Relaxed structures from a DFT study of Ga on Hf's site near the interface of amorphous HfO2 on amorphous InGaZnO4

They can include metastable forms and reference structures, such as a clean host or a free molecule. Learned potentials proposed many of the starting structures, and made any amorphous part.

A periodic cell (Ga21Hf39In20O160Zn20, charge -1), relaxed in r2SCAN:
260
Lattice="11 0 0 0 11 0 0 0 26.3517" pbc="T T T"
O 8.029 1.527 0.1
O 6.019 8.396 0.09
In 1.678 9.382 0.233
O 4.28 5.817 0.459
O 4.965 0.345 0.654
Ga 0.804 4.359 0.702
O 3.399 8.351 0.688
O 10.344 5.637 0.912
In 9.739 2.108 1.058
Zn 5.014 2.251 1.115
O 0.12 8.04 1.123
O 7.599 9.942 1.27
Zn 6.892 7.395 1.511
O 7.161 5.381 1.623
Zn 7.078 0.734 1.661
In 4.874 9.624 1.788
In 9.599 9.629 1.834
O 0.703 10.347 1.863
In 1.904 1.044 1.951
O 0.665 2.835 1.988
O 1.772 5.381 1.994
In 3.568 6.687 2.228
Ga 8.941 5.54 2.253
O 8.671 7.506 2.294
O 3.538 2.241 2.371
Ga 0.571 6.804 2.435
O 6.474 2.426 2.473
O 9.214 0.839 2.707
O 9.175 3.698 2.725
O 5.341 7.779 2.766
Zn 6.155 4.263 2.909
O 3.194 10.439 2.873
Zn 2.869 3.897 2.956
O 1.911 7.84 3.128
O 5.858 10.86 3.36
O 4.479 4.949 3.486
O 10.395 5.993 3.642
Ga 1.585 9.636 3.583
Zn 4.254 0.928 3.746
Zn 8.019 2.369 3.782
In 0.039 3.9 3.833
O 10.273 9.32 3.906
O 1.21 0.622 4.119
O 7.623 6.01 4.499
In 9.082 7.645 4.51
In 10.174 0.404 4.609
O 1.923 4.109 4.645
In 5.76 7.23 4.739
Ga 6.837 10.424 4.807
O 3.643 6.871 4.955
O 7.266 8.688 5.013
O 6.749 3.286 5.062
O 8.155 0.715 5.247
O 10.251 2.631 5.243
O 3.713 1.736 5.421
O 2.01 9.434 5.458
In 3.636 4.858 5.573
Ga 7.246 4.838 5.875
In 1.996 0.637 6.108
Zn 5.404 2.196 6.076
Ga 2.977 8.039 6.159
O 5.956 0.119 6.305
O 5.626 5.648 6.315
O 9.9 7.537 6.472
O 10.936 10.765 6.517
O 4.738 8.496 6.726
Zn 0.368 8.821 6.773
Ga 10.635 3.074 6.977
Ga 7.715 1.004 7.089
O 8.32 4.923 7.38
O 1.809 7.45 7.438
O 0.058 4.79 7.467
Ga 4.872 10.177 7.457
O 3.272 4.5 7.589
Ga 9.744 6.125 7.593
O 0.989 1.934 7.653
O 6.441 2.264 7.72
Zn 5.558 6.995 7.729
O 3.127 10.73 7.719
O 9.176 2.196 7.787
Zn 1.732 5.622 8.109
O 8.442 10.626 8.082
In 10.383 0.417 8.461
O 7.197 7.282 8.694
In 7.779 3.494 8.918
O 0.594 9.568 8.854
O 5.742 10.43 9.029
Zn 2.026 2.289 9.193
O 4.49 6.466 9.24
Ga 4.196 4.551 9.267
O 10.242 6.698 9.337
In 7.542 9.211 9.257
Ga 2.381 10.014 9.279
Zn 5.485 1.388 9.449
O 3.932 2.689 9.578
O 6.087 4.506 10.001
O 2.4 5.387 10.115
Ga 10.892 8.354 10.072
O 3.631 8.928 10.066
O 2.153 0.483 10.311
O 7.147 1.993 10.286
O 10.075 0.952 10.432
Ga 3.146 7.14 10.538
O 9.013 3.984 10.585
In 6.313 6.617 10.566
O 9.267 9.057 10.599
Ga 9.632 5.704 10.788
O 1.336 2.765 10.975
O 1.381 7.894 11.068
O 6.487 8.775 11.085
Ga 4.92 9.821 11.179
O 5.051 0.654 11.325
In 8.276 0.664 11.353
Zn 0.64 0.622 11.57
In 3.395 1.848 11.598
O 8.179 6.444 11.626
Zn 6.755 3.365 11.702
Ga 1.713 4.42 11.656
O 0.007 5.221 11.911
O 4.524 6.742 11.85
O 3.494 3.924 12.178
In 9.868 3.227 12.436
In 8.584 8.455 12.539
O 0.277 9.938 12.552
O 7.921 2.176 12.883
Ga 4.459 5.26 12.897
O 4.3 9.419 12.888
Ga 1.065 8.315 12.961
O 7.96 10.496 12.988
O 6.181 4.543 13.139
O 10.776 1.554 13.203
O 2.637 1.015 13.341
O 2.037 6.699 13.442
O 10.398 7.485 13.373
O 1.179 3.914 13.609
Zn 7.773 5.781 13.714
Zn 5.609 8.373 13.71
O 7.275 7.626 13.873
O 9.408 4.596 13.978
Zn 10.297 10.706 13.955
Hf 0.247 5.728 14.139
Zn 3.28 10.343 14.197
Hf 1.426 2.122 14.486
Hf 7.373 0.953 14.59
O 4.29 5.555 14.728
O 1.871 8.866 14.735
O 5.612 2.248 15.074
Hf 3.037 7.185 15.285
O 8.925 10.853 15.321
Hf 5.663 4.227 15.407
O 0.637 0.303 15.503
O 4.762 8.254 15.48
O 7.364 5.137 15.646
O 8.395 2.333 15.686
O 6.05 10.823 15.725
O 1.677 5.697 15.816
O 2.864 2.619 15.876
O 0.051 2.782 15.922
O 10.218 5.974 15.925
O 3.256 10.783 16.093
Hf 9.205 4.235 16.183
Hf 9.945 1.137 16.516
Hf 4.529 1.232 16.561
Hf 1.312 9.736 16.721
O 7.558 7.792 16.897
Hf 6.018 9.082 16.959
O 10.825 8.225 17.103
O 2.431 7.857 17.156
O 5.403 4.313 17.348
Hf 0.63 6.392 17.447
Hf 1.773 3.307 17.524
O 10.909 4.305 17.678
O 10.385 10.56 17.74
O 5.91 1.52 18.038
O 8.322 4.569 17.957
O 5.183 7.491 18.036
Hf 6.78 6.08 18.136
Hf 9.027 8.646 18.103
O 9.306 1.912 18.262
O 3.491 2.264 18.297
O 7.581 10.065 18.253
O 2.156 10.241 18.41
O 4.945 10.049 18.495
O 2.138 5.112 18.562
O 1.019 1.912 18.672
Hf 3.558 8.511 19.04
Hf 5.255 3.236 19.192
O 8.156 7.131 19.233
Hf 9.823 3.694 19.292
O 10.609 6.152 19.313
Hf 9.881 0.365 19.608
Hf 6.319 0.245 19.681
Hf 2.615 0.818 19.728
O 5.847 5.291 19.714
O 1.696 7.75 19.706
O 10.015 9.066 19.885
O 6.87 2.534 20.233
O 4.61 1.275 20.391
Hf 1.396 5.744 20.376
O 8.659 4.7 20.547
O 8.18 0.041 20.645
O 3.06 9.935 20.644
O 0.626 0.148 20.655
O 9.823 2.105 20.671
O 0.412 4.032 20.735
O 4.286 7.604 20.683
O 4.185 3.823 20.817
Hf 9.267 6.596 20.934
Hf 0.822 9.099 21.046
O 2.314 1.983 21.422
O 6.039 9.932 21.405
Hf 4.673 5.729 21.596
O 0.165 7.01 21.739
Hf 7.534 3.563 21.824
O 7.937 7.79 21.827
Hf 0.402 2.234 21.91
O 2.551 5.926 21.989
O 6.5 5.226 22.308
Hf 4.234 9.257 22.298
Hf 7.961 9.745 22.273
Hf 4.174 2.329 22.373
O 10.163 9.5 22.506
O 2.121 8.688 22.602
O 4.215 0.253 22.91
O 8.941 5.63 22.854
O 6.241 2.363 22.976
O 8.987 2.796 23.04
O 5.075 7.425 23.111
O 4.169 4.276 23.233
Hf 1.513 6.978 23.447
O 0.663 0.807 23.454
O 0.559 3.407 23.536
Hf 7.225 6.742 23.598
O 8.64 0.198 23.739
O 7.291 8.803 24.006
Hf 9.764 4.366 24.225
O 3.309 2.104 24.345
Hf 10.41 10.405 24.324
Hf 7.556 1.803 24.513
O 0.065 6.031 24.581
O 3.973 9.327 24.552
O 2.908 6.354 24.696
O 6.32 0.164 24.889
O 5.836 5.895 24.915
O 0.63 8.627 24.867
Hf 4.254 0.271 24.98
Hf 1.242 2.028 25.023
O 8.044 3.792 25.068
Hf 3.936 4.406 25.201
O 8.413 6.534 25.288
Hf 4.522 7.447 25.34
Ga 7.309 9.655 25.711
Hf 10.127 7.302 25.837
O 9.286 9.264 25.78
O 10.822 0.76 25.898
O 5.416 3.239 25.92
O 10.663 3.344 25.907
O 2.212 3.688 26.046
O 2.387 0.404 26.113
Zn 6.807 4.729 26.181

A periodic cell (Ga21Hf39In20O160Zn20, net moment 1 μB), relaxed in r2SCAN:
260
Lattice="11 0 0 0 11 0 0 0 26.3517" pbc="T T T"
O 6.017 8.351 0.129
O 7.986 1.563 0.173
In 1.686 9.326 0.236
O 4.321 5.762 0.45
O 4.976 0.339 0.518
Ga 0.837 4.366 0.68
O 3.433 8.329 0.669
O 10.344 5.605 0.886
In 9.751 2.136 1.044
Zn 5.167 2.259 1.079
O 0.139 8.002 1.135
O 7.566 9.928 1.311
Zn 6.892 7.338 1.551
O 7.173 5.341 1.663
Zn 7.261 0.736 1.847
In 4.966 9.595 1.759
In 9.612 9.588 1.835
In 1.912 1.047 1.902
O 0.743 10.317 1.863
O 0.692 2.837 1.964
O 1.794 5.38 1.984
O 3.593 2.228 2.245
Ga 8.974 5.524 2.241
In 3.605 6.656 2.213
O 8.684 7.477 2.28
O 6.476 2.4 2.545
Ga 0.615 6.807 2.467
O 9.249 0.812 2.677
O 9.2 3.681 2.724
O 5.351 7.757 2.785
O 3.27 10.471 2.774
Zn 2.92 3.855 2.926
Zn 6.204 4.25 3.01
O 1.969 7.85 3.11
O 5.889 10.847 3.335
O 4.49 4.928 3.491
Ga 1.697 9.656 3.542
O 10.42 5.98 3.635
Zn 4.31 0.973 3.683
In 0.075 3.889 3.817
Zn 8.095 2.419 3.878
O 10.224 9.305 3.898
O 1.245 0.619 4.08
O 7.62 6.007 4.515
In 9.073 7.63 4.512
In 10.202 0.366 4.59
O 1.959 4.056 4.608
In 5.753 7.233 4.769
Ga 6.848 10.419 4.808
O 3.64 6.853 4.957
O 7.263 8.684 5.014
O 6.761 3.318 5.073
O 8.169 0.719 5.228
O 10.237 2.624 5.212
O 3.746 1.749 5.364
O 2.082 9.463 5.409
In 3.636 4.844 5.572
Ga 7.249 4.862 5.914
In 2.03 0.645 6.076
Zn 5.415 2.194 6.076
Ga 2.982 8.043 6.142
O 5.965 0.117 6.297
O 5.622 5.65 6.335
O 9.9 7.53 6.466
O 10.97 10.748 6.492
O 4.745 8.49 6.718
Zn 0.365 8.813 6.774
Ga 10.641 3.071 6.951
Ga 7.729 0.998 7.082
O 0.07 4.788 7.438
O 8.333 4.922 7.403
O 1.8 7.463 7.408
Ga 4.88 10.172 7.452
O 1.003 1.933 7.612
O 3.267 4.514 7.59
Ga 9.759 6.123 7.594
O 6.456 2.261 7.71
Zn 5.545 7 7.748
O 3.138 10.74 7.698
O 9.189 2.188 7.766
Zn 1.732 5.637 8.112
O 8.456 10.61 8.057
In 10.397 0.411 8.436
O 7.198 7.283 8.69
O 0.588 9.559 8.842
In 7.798 3.481 8.925
O 5.747 10.427 9.027
Zn 2.024 2.29 9.168
Ga 2.375 10.013 9.249
Ga 4.195 4.545 9.271
O 4.503 6.453 9.269
O 10.258 6.699 9.334
In 7.554 9.208 9.257
Zn 5.498 1.401 9.438
O 3.933 2.687 9.551
O 6.095 4.488 10.011
O 3.634 8.915 9.999
O 2.393 5.406 10.115
Ga 10.893 8.361 10.084
O 2.154 0.481 10.284
O 7.173 1.971 10.277
O 10.092 0.945 10.406
Ga 3.149 7.151 10.55
O 9.025 3.982 10.581
In 6.33 6.603 10.56
O 9.263 9.055 10.607
Ga 9.633 5.706 10.781
O 1.342 2.768 10.95
O 1.389 7.907 11.075
O 6.474 8.777 11.082
Ga 4.91 9.847 11.106
O 5.058 0.673 11.302
In 8.309 0.652 11.353
Zn 0.648 0.623 11.556
In 3.391 1.846 11.574
Ga 1.703 4.421 11.647
O 8.183 6.445 11.622
Zn 6.756 3.342 11.701
O 10.998 5.226 11.911
O 4.542 6.752 11.886
O 3.496 3.925 12.141
In 9.864 3.232 12.441
O 0.28 9.947 12.543
In 8.574 8.452 12.556
O 4.221 9.417 12.784
O 7.932 2.17 12.877
Ga 4.465 5.231 12.892
Ga 1.056 8.325 12.964
O 8.026 10.501 13.006
O 6.189 4.529 13.144
O 10.784 1.559 13.19
O 2.648 1.016 13.324
O 2.011 6.689 13.443
O 10.386 7.491 13.37
Zn 5.51 8.251 13.48
O 1.177 3.92 13.59
Zn 7.762 5.788 13.717
O 7.209 7.62 13.844
Zn 10.302 10.715 13.949
O 9.388 4.599 13.983
Hf 0.218 5.725 14.132
Zn 3.279 10.324 14.159
Hf 1.44 2.126 14.464
Hf 7.418 0.958 14.603
O 4.26 5.514 14.721
O 1.85 8.856 14.733
O 5.652 2.25 15.06
Hf 2.988 7.136 15.265
O 4.711 8.216 15.32
Hf 5.67 4.227 15.398
O 8.972 10.867 15.352
O 0.683 0.312 15.496
O 8.431 2.347 15.691
O 7.347 5.188 15.676
O 6.096 10.823 15.719
O 2.887 2.615 15.848
O 1.646 5.658 15.825
O 0.093 2.789 15.924
O 10.194 6.001 15.919
O 3.348 10.737 16.061
Hf 9.192 4.25 16.198
Hf 10.001 1.145 16.54
Hf 4.537 1.255 16.527
Hf 1.313 9.736 16.715
Hf 5.858 9.026 16.767
O 7.519 7.999 16.917
O 2.407 7.851 17.134
O 10.811 8.245 17.124
O 5.389 4.269 17.335
Hf 0.603 6.401 17.447
Hf 1.774 3.341 17.486
O 10.892 4.325 17.657
O 10.505 10.594 17.781
O 5.095 7.399 17.904
O 5.879 1.475 18.035
O 8.307 4.591 17.966
Hf 6.745 6.09 18.135
Hf 9.04 8.717 18.124
O 9.33 1.959 18.259
O 3.488 2.269 18.265
O 2.257 10.252 18.358
O 5.104 9.921 18.496
O 7.956 10.366 18.503
O 2.119 5.133 18.558
O 1.044 1.972 18.669
Hf 3.555 8.491 19.003
Hf 5.234 3.205 19.16
O 8.122 7.158 19.199
Hf 9.828 3.742 19.299
O 10.587 6.125 19.32
Hf 9.701 0.382 19.603
Hf 6.327 0.231 19.721
Hf 2.582 0.831 19.686
O 5.836 5.285 19.694
O 1.672 7.764 19.687
O 9.98 8.971 19.952
O 6.845 2.5 20.206
O 4.58 1.259 20.37
Hf 1.383 5.749 20.375
O 0.54 0.146 20.603
O 8.645 4.726 20.566
O 4.276 7.582 20.643
O 3.033 9.924 20.619
O 9.749 2.147 20.683
O 0.425 4.019 20.733
O 4.174 3.806 20.797
O 8.124 0.147 20.868
Hf 9.247 6.648 20.915
Hf 0.801 9.112 21.025
O 2.295 1.943 21.418
O 6.008 9.888 21.392
Hf 4.676 5.706 21.58
O 0.155 7.016 21.743
Hf 7.537 3.505 21.785
Hf 0.381 2.197 21.863
O 7.898 7.798 21.851
O 2.55 5.93 21.984
Hf 4.216 9.21 22.242
Hf 4.156 2.317 22.334
O 6.505 5.175 22.297
Hf 7.925 9.756 22.343
O 2.089 8.693 22.59
O 10.071 9.531 22.564
O 4.226 0.221 22.878
O 8.951 5.655 22.863
O 6.211 2.336 22.983
O 8.898 2.778 23.117
O 5.061 7.382 23.073
O 4.155 4.259 23.214
O 0.591 0.796 23.448
Hf 1.512 6.978 23.435
O 0.515 3.385 23.494
Hf 7.223 6.718 23.575
O 8.497 0.18 23.913
O 7.202 8.796 24.058
Hf 9.765 4.376 24.211
O 3.25 2.075 24.286
Hf 10.346 10.422 24.367
O 3.933 9.277 24.506
Hf 7.478 1.927 24.605
O 0.077 6.019 24.582
O 2.913 6.339 24.699
Hf 4.116 0.232 24.9
O 5.829 5.87 24.889
O 0.598 8.632 24.876
Hf 1.201 2.044 24.986
O 6.219 0.148 25.103
O 8.082 3.835 25.157
Hf 3.964 4.384 25.178
O 8.399 6.559 25.289
Hf 4.525 7.43 25.313
O 5.495 3.164 25.804
Hf 10.132 7.271 25.85
Ga 7.334 9.588 25.771
O 10.807 0.782 25.92
O 10.687 3.354 25.885
O 9.281 9.245 25.856
O 2.232 3.677 26.013
O 2.36 0.365 26.076
Zn 6.796 4.787 26.207

A periodic cell (Ga21Hf39In20O160Zn20, charge +1), relaxed in r2SCAN:
260
Lattice="11 0 0 0 11 0 0 0 26.3517" pbc="T T T"
O 6.031 8.342 0.187
In 1.688 9.304 0.247
O 5.161 0.356 0.275
O 7.873 1.712 0.275
O 4.354 5.743 0.444
Ga 0.831 4.394 0.669
O 3.463 8.339 0.653
O 10.314 5.588 0.865
Zn 5.215 2.395 1.01
In 9.72 2.178 1.057
O 0.146 7.988 1.16
O 7.593 10.001 1.293
Zn 6.868 7.269 1.601
O 7.168 5.286 1.703
In 5.042 9.572 1.764
In 1.886 1.087 1.877
O 0.67 2.869 1.943
In 9.62 9.568 1.851
O 0.784 10.307 1.887
Zn 7.311 0.782 1.979
O 1.794 5.412 1.978
O 3.564 2.287 2.06
Ga 8.985 5.528 2.246
In 3.638 6.628 2.206
O 8.665 7.461 2.276
Ga 0.664 6.855 2.522
O 6.232 2.301 2.64
O 3.38 10.589 2.617
O 9.267 0.86 2.727
O 9.19 3.695 2.752
O 5.351 7.736 2.815
Zn 2.956 3.859 2.907
Zn 6.279 4.185 3.115
O 2.05 7.893 3.097
O 5.951 10.773 3.336
Zn 4.525 1.177 3.53
O 4.528 4.899 3.505
Ga 1.917 9.722 3.491
O 10.447 6 3.637
In 0.098 3.907 3.806
O 10.136 9.279 3.897
O 1.298 0.635 4.056
Zn 8.333 2.418 4.078
O 7.624 5.971 4.522
In 9.052 7.599 4.538
In 10.273 0.28 4.603
O 1.977 4.028 4.578
In 5.739 7.188 4.8
Ga 6.88 10.37 4.835
O 3.636 6.803 4.979
O 6.854 3.29 5.061
O 7.248 8.629 5.062
O 10.218 2.629 5.19
O 8.231 0.644 5.271
O 3.831 1.826 5.263
O 2.383 9.573 5.304
In 3.647 4.786 5.58
Ga 7.275 4.841 5.94
In 2.15 0.658 6.032
Zn 5.475 2.16 6.076
Ga 3.004 8.058 6.112
O 5.987 0.09 6.302
O 5.635 5.592 6.354
O 9.871 7.501 6.494
O 0.082 10.672 6.483
O 4.767 8.441 6.745
Ga 10.657 3.059 6.944
Zn 0.316 8.761 6.879
Ga 7.759 0.94 7.114
O 1.787 7.481 7.345
O 0.082 4.78 7.423
O 8.35 4.881 7.426
Ga 4.909 10.129 7.459
O 1.038 1.921 7.556
O 3.257 4.51 7.598
Ga 9.756 6.097 7.626
O 6.496 2.227 7.707
O 3.184 10.752 7.705
O 9.226 2.151 7.763
Zn 5.568 6.957 7.766
Zn 1.738 5.652 8.101
O 8.514 10.554 8.059
In 10.449 0.39 8.42
O 7.224 7.242 8.705
In 7.819 3.443 8.943
O 0.603 9.53 8.867
O 5.791 10.403 9.024
Zn 2.028 2.282 9.145
Ga 2.397 10.008 9.24
Ga 4.196 4.526 9.279
O 4.519 6.426 9.287
In 7.58 9.172 9.268
Zn 5.508 1.378 9.44
O 10.281 6.687 9.351
O 3.942 2.667 9.535
O 6.107 4.454 10.026
O 3.649 8.898 9.982
O 2.386 5.413 10.106
Ga 10.906 8.351 10.129
O 2.145 0.473 10.267
O 7.188 1.933 10.281
O 10.114 0.917 10.389
O 9.045 3.963 10.584
In 6.341 6.571 10.573
Ga 3.16 7.141 10.564
O 9.27 9.033 10.632
Ga 9.638 5.692 10.791
O 1.348 2.763 10.926
O 1.409 7.901 11.103
O 6.481 8.754 11.09
Ga 4.92 9.829 11.101
O 5.045 0.656 11.288
In 8.344 0.629 11.356
Zn 0.654 0.596 11.559
In 3.38 1.833 11.56
Ga 1.7 4.412 11.632
O 8.188 6.421 11.639
Zn 6.752 3.313 11.707
O 0.002 5.216 11.922
O 4.548 6.738 11.902
O 3.496 3.917 12.117
In 9.864 3.223 12.452
In 8.574 8.431 12.576
O 0.275 9.933 12.556
O 4.212 9.4 12.769
O 7.932 2.152 12.88
Ga 4.463 5.207 12.895
Ga 1.057 8.315 12.984
O 8.067 10.491 13.022
O 10.776 1.541 13.185
O 6.188 4.51 13.153
O 2.638 0.999 13.312
O 10.389 7.472 13.38
O 2.011 6.669 13.459
Zn 5.495 8.216 13.455
O 1.176 3.897 13.586
Zn 7.76 5.775 13.722
O 7.198 7.604 13.853
Zn 10.268 10.706 13.946
O 9.385 4.586 13.995
Hf 0.221 5.704 14.137
Zn 3.28 10.308 14.146
Hf 1.431 2.104 14.459
Hf 7.421 0.958 14.612
O 4.254 5.489 14.724
O 1.846 8.839 14.74
O 5.652 2.24 15.06
Hf 2.987 7.108 15.268
O 4.702 8.197 15.301
Hf 5.675 4.217 15.396
O 8.964 10.868 15.382
O 0.665 0.3 15.508
O 8.428 2.347 15.708
O 7.343 5.192 15.691
O 6.09 10.816 15.712
O 2.879 2.598 15.839
O 1.645 5.628 15.843
O 0.093 2.783 15.929
O 10.194 5.997 15.923
O 3.344 10.719 16.05
Hf 9.186 4.25 16.205
Hf 4.524 1.244 16.512
Hf 9.997 1.144 16.564
Hf 5.845 9.019 16.738
Hf 1.296 9.719 16.699
O 7.517 8.018 16.922
O 2.399 7.838 17.13
O 10.8 8.24 17.138
O 5.382 4.269 17.334
Hf 1.758 3.338 17.468
Hf 0.595 6.392 17.453
O 10.876 4.321 17.664
O 10.468 10.584 17.815
O 5.082 7.388 17.883
O 5.86 1.469 18.028
O 8.298 4.599 17.98
Hf 6.737 6.087 18.13
Hf 9.032 8.729 18.133
O 9.319 1.968 18.285
O 3.471 2.267 18.252
O 2.235 10.24 18.343
O 5.088 9.912 18.476
O 7.948 10.377 18.549
O 2.105 5.123 18.564
O 1.032 1.958 18.65
Hf 3.548 8.479 18.96
Hf 5.211 3.202 19.14
O 8.1 7.164 19.203
Hf 9.806 3.77 19.313
O 10.574 6.103 19.339
Hf 9.649 0.399 19.625
Hf 6.3 0.227 19.716
Hf 2.559 0.831 19.655
O 5.823 5.283 19.693
O 1.662 7.744 19.657
O 9.965 8.908 19.985
O 6.815 2.488 20.197
O 4.552 1.259 20.355
Hf 1.371 5.73 20.377
O 0.493 0.142 20.607
O 8.633 4.749 20.598
O 4.256 7.58 20.619
O 2.995 9.906 20.591
O 9.691 2.172 20.721
O 0.425 3.999 20.732
O 4.141 3.809 20.777
O 8.081 0.162 20.914
Hf 9.232 6.703 20.914
Hf 0.826 9.094 20.969
O 2.273 1.923 21.398
O 5.961 9.887 21.374
Hf 4.675 5.705 21.561
O 0.152 7.048 21.747
Hf 0.366 2.176 21.847
Hf 7.527 3.477 21.768
O 7.863 7.838 21.879
O 2.54 5.946 21.985
Hf 4.194 9.178 22.191
Hf 4.129 2.328 22.297
O 6.503 5.157 22.298
Hf 7.853 9.796 22.401
O 2.059 8.715 22.577
O 9.928 9.588 22.635
O 4.185 0.213 22.834
O 8.958 5.704 22.873
O 6.171 2.319 22.991
O 5.041 7.368 23.037
O 8.822 2.78 23.181
O 4.135 4.267 23.194
Hf 1.505 7 23.429
O 0.516 0.802 23.468
O 0.47 3.383 23.47
Hf 7.215 6.72 23.554
O 8.323 0.167 24.108
O 7.073 8.811 24.105
O 3.166 2.072 24.224
Hf 9.757 4.399 24.197
Hf 10.271 10.445 24.411
O 3.895 9.264 24.465
O 0.087 6.019 24.581
Hf 7.394 2.066 24.68
O 2.924 6.363 24.705
Hf 3.966 0.228 24.804
O 5.815 5.889 24.87
O 0.582 8.649 24.886
Hf 1.139 2.071 24.979
Hf 3.941 4.423 25.146
O 8.071 3.926 25.182
O 8.379 6.62 25.29
Hf 4.537 7.461 25.295
O 6.028 0.178 25.418
O 5.513 3.154 25.68
Ga 7.394 9.519 25.809
O 10.663 3.375 25.872
Hf 10.139 7.25 25.865
O 9.3 9.214 25.899
O 2.314 0.362 26.043
O 10.749 0.814 25.961
O 2.208 3.712 25.968
Zn 6.784 4.888 26.22
